Computed values

| compound | symmetry | functional | remark | mixing energy relative to CuHg2BSe4 and CuZn2BSe4 in the I-4 structure [meV per atom] |
|---|---|---|---|---|
| BCuHgSe4Zn | C2 | LDA | doubtful: it includes the strain energy of another functional's geometry | -11.69 |